4 Ru atoms clustered on an α-cristobalite SiO2(101) surface having 4.9 single surface hydroxyls (one OH per Si) per nm² was studied in r2SCAN+rVV10 (remark: this method missed its lab check; reactions weren't searched for, so a lower one may exist), where its energy of a surface-bond-breaking form relative to the ground-state intact form equals -0.86 eV. a 4-atom Mo cluster on monolayer MoS2 was studied in r2SCAN+rVV10 (remark: this method missed its lab check; reactions weren't searched for, so a lower one may exist), where its energy of a surface-bond-breaking form relative to the ground-state intact form equals -2.89 eV.